hybrid DFT (HSE06) run on GeAsSe (space group Pnna), Te on Se's site finished: nearest-neighbor Te-Ge distance (charge state 0) = 2.54 Å, Te displacement from the ideal lattice site, charge state 0 = 0.18 Å